Calculations on the gas-phase reaction InH2(OiPr) → InH3 + Me2CO with ωB97M-V//PBE0-D3(BJ) (remark: not checked against measurements) yield a one-step enthalpic barrier at 298 K of 93.4 kJ mol⁻¹, a one-step activation free energy at 298 K and 1 bar of 97 kJ mol⁻¹, a one-step activation free energy at 500 K and 1 bar of 99 kJ mol⁻¹ and a one-step activation free energy at 700 K and 1 bar of 101 kJ mol⁻¹.

Calculations on the gas-phase reaction Zr(nPr)(NMe2)3 → ZrH(NMe2)3 + propene with ωB97M(2)//PBE0-D3(BJ) (remark: not checked against measurements) yield a one-step enthalpic barrier at 298 K of 129.3 kJ mol⁻¹.

With PBE0-D3(BJ)//ωB97X-D3(BJ), we obtain for the gas-phase reaction CoCp(CO)2 + SiCl(OSiH3)3 → CoCl(CO)2 + Si(OSiH3)3(cyclo[CHCHCHCHCH]) (second reactant: a molecular model of a chloride; surface modeled: silica) (remark: not checked against measurements) a ΔH‡(298 K) relative to separated reactants on the triplet surface of 133.7 kJ mol⁻¹.

Calculations on the gas-phase ligand-exchange reaction SnCl₄ + SiH₃N(CH₃)₂ → Sn(N(CH₃)₂)Cl₃ + SiH₃Cl with PW6B95-D3(BJ)//ωB97X-D3(BJ) (remark: not checked against measurements) yield an enthalpy of activation at 298 K (singlet pathway, from separated reactants) of 28.0 kJ mol⁻¹.

With ωB97M(2)//PBE0-D3(BJ), we obtain for the gas-phase reaction AuMe3(PMe3) + H2O → AuMe2(OH)(PMe3) + CH4 (remark: not checked against measurements; the barrier from the reactants' complex may be much higher) a one-step barrier height in enthalpy at 298 K with respect to the free reactants of 133.7 kJ mol⁻¹.

With r²SCAN-D4//ωB97X-D3(BJ), we obtain for the homogeneous gas reaction SiF₄ + H → SiF₃ + HF (abstraction by H) (remark: the same calculation in ωB97M-V missed its lab check on activation energies) a doublet TS enthalpy relative to isolated reactants (T = 298 K) of 155.1 kJ mol⁻¹.

Calculations on the gas-phase ligand exchange Si(CH3)3(N(CH3)2) + AlCl3 → SiCl(CH3)3 + Al(N(CH3)2)Cl2 with r²SCAN-D4//ωB97X-D3(BJ) (remark: not checked against measurements; the saddle lies below the separated products) yield an enthalpy of activation at 298 K (singlet pathway, from separated reactants) of -14.0 kJ mol⁻¹.

With ωB97M-V//PBE0-D3(BJ), we obtain for the gas-phase reaction Fe(dmap)2 + H2O → Fe(OH)(dmap) + Hdmap (dmap: 1-dimethylamino-2-propoxo) (remark: not checked against measurements; the saddle lies below the separated products; a ground state's spin is unsure; the reactants first form a complex; the barrier from the reactants' complex may be much higher) a one-step barrier height in enthalpy at 298 K with respect to the free reactants of -31.6 kJ mol⁻¹, a GTS − ΣG(separated reactants) at 298 K and 1 bar, one step of 16 kJ mol⁻¹, a GTS − ΣG(separated reactants) at 500 K and 1 bar, one step of 48 kJ mol⁻¹ and a GTS − ΣG(separated reactants) at 700 K and 1 bar, one step of 80 kJ mol⁻¹.